Compound  System  Method  Remark  Log10 of the prefactor of the reaction from the adsorbed state in s⁻¹ (250 °C)  Log10 of the rate constant of the reaction from the adsorbed state in s⁻¹ (250 °C)
amorphous HfO2 with 6.7 OH per nm²  reaction O-H* + Hf(MeCp)2Me2 → O-Hf(MeCp)Me2* + MeCpH (Hf(MeCp)2Me2 = dimethylbis(methylcyclopentadienyl)hafnium) at a full inhibitor layer of acetylacetone (enol) (bound by Hacac + OH* → C5H7O2* + H2O; 3.3 per nm²), less one molecule per cell,, 1.19 nm² cell, gas at 10 Pa  transition-state theory on r2SCAN+rVV10  not checked against measurements; from a constrained structure, not a true saddle; one patch of a glass that a learned potential made; with estimated vibrations  11.9  -24.8